DFT results

Compound  Symmetry  System  Functional  Remark  Axial hyperfine parameter b of ⁹¹Zr (defined by A∥ = a + 2b) [MHz]
monoclinic ZrO2  P21/c  C on O's site next to Sc on Zr's site, charge +1, spin 1, on the O site with 3 Zr at a mean 2.09 Å, about C1 symmetry, nucleus: Zr with 6 O at 2.10 to 2.23 Å and 1 C at 2.37 Å, 2.37 Å from the atom with the most spin  HSE06  the isotropic part lacks core polarization  -6.02